DFT results

Calculations on tetragonal SnPbTe2 (P4/mmm) with PBE0 (remark: doubtful: it includes the strain energy of another functional's geometry) yield a formation energy referenced to the Fm-3m phases of PbTe and SnTe of -12.99 meV per atom.